- 2H-AlN, +0.8% uniaxial strain along [11-20]: DFT (PBEsol) static relative permittivity 8.7 [measured: unstrained AlN (wurtzite, P63mc): static permittivity = 8.5 (approximate)]
- Cs₂GeCl₆ (space group Fm3̄m), -2.25% biaxial strain in the (001) plane: DFT (PBEsol) static relative permittivity 5.7
- 4H-SiC (space group P63mc), -0.75% biaxial strain in the (0001) plane: DFT (PBE) static relative permittivity 10.5 [measured: unstrained SiC (4H, P63mc): static permittivity = 9.66 (300 K)]
- BN (space group F-43m), +3% biaxial strain in the (111) plane: DFT (PBEsol) static relative permittivity 7.3 [measured: unstrained BN (zincblende, F-43m): static permittivity = 7.1]
- willemite-II Si3N4 (space group I-43d), +1.5% biaxial strain in the (111) plane: DFT (PBE) static relative permittivity 9.6 [measured: unstrained Si3N4 (phase not stated): static permittivity = 7 (microwave)]
- Ga₂ScB₃N₆ (space group Cm): DFT (PBEsol) static relative permittivity 14.4
- InAl2P3 (space group P3m1), +2% uniaxial strain along [1-100]: DFT (PBE) static relative permittivity 11.6
- zinc-blende AlAs (space group F-43m): DFT (PBE) static relative permittivity 11.6 [measured: static permittivity = 10.06 (zincblende)]
- MgZn2O3 (space group P3m1), at 4 GPa: DFT (PBEsol) (remark: doubtful) static relative permittivity 8.0
- wurtzite BeO (space group P6₃mc): DFT (PBE) static relative permittivity 7.3 [measured: static permittivity = 6.5 (wurtzite, 293 K, at 1 MHz)]
- Sc₂GeSiO₇ (space group Cm), on the lattice of Y2GeSiO7: DFT (PBEsol) static relative permittivity 19.6
- zinc-blende AlP (space group F4̄3m), -1.6% uniaxial strain along [110]: DFT (r2SCAN) static relative permittivity 9.5 [measured: unstrained AlP (zincblende, F-43m): static permittivity = 9.8 (298 K)]
- Al₃ScO₆ (space group P3̄m1), at 4 GPa: DFT (PBE) static relative permittivity 14.5
- ZnMgSe₂ (space group P3m1), -0.5% uniaxial strain along [1-100]: DFT (PBE) static relative permittivity 9.0
- Zn₃MgO₄ (space group Pmm2), +1.5% biaxial strain in the (001) plane: DFT (PBE) (remark: doubtful) static relative permittivity 9.3
- ferroelectric orthorhombic ZrO₂: DFT (r2SCAN) static relative permittivity 25.8 [measured: ZrO2 (phase not stated): static permittivity = 25 (gate dielectric)]
- InPS₄ (space group I4̄), -1.5% biaxial strain in the (100) plane: DFT (PBEsol) static relative permittivity 9.8
- Be₂Li₂CS (space group P4mm): DFT (PBE) static relative permittivity 21.4
- Zn₅S₂Se₂Te (space group I4̄m2): DFT (PBEsol) (remark: doubtful) static relative permittivity 10.4
- AgSrSF (space group P4/nmm): DFT (PBEsol) (remark: doubtful) static relative permittivity 20.3
- Al3P2As (space group Imm2), -2.25% uniaxial strain along [001], other dimensions held: DFT (PBEsol) static relative permittivity 10.7
- zinc-blende GaN: DFT (PBEsol) static relative permittivity 10.5 [measured: static permittivity = 9.3 (zincblende)]
- Y2AlInN4 (space group R3m): DFT (PBEsol) (remark: doubtful) static relative permittivity 52.0
- InAlN2 (space group P3m1), at 6 GPa: DFT (PBE) (remark: doubtful) static relative permittivity 10.7
- SbNbO₄ (space group P1̄), on the lattice of AsNbO4: DFT (PBEsol) static relative permittivity 40.6
- AlGaN₂ (space group R3̄m), -2% biaxial strain in the (0001) plane: DFT (PBEsol) static relative permittivity 25.2
- LaCuOS (space group P4/nmm): DFT (PBEsol) static relative permittivity 21.0
- SnSiO4 (space group Cmmm), +1.5% biaxial strain in the (010) plane, other dimensions held: DFT (PBEsol) static relative permittivity 13.8
- Rb2PtS2 (space group Immm), -2.4% uniaxial strain along [100]: DFT (PBE) static relative permittivity 9.4
- Mo₄Se₅Te₃ (space group Pm): PBE+D3(BJ) (remark: doubtful) static relative permittivity 16.6
- Mg3SeTe2 (space group P63mc): DFT (PBE) static relative permittivity 8.0
- ZnMgTe₂ (space group P4̄m2), +3% biaxial strain in the (001) plane, other dimensions held: DFT (PBEsol) (remark: doubtful) static relative permittivity 10.4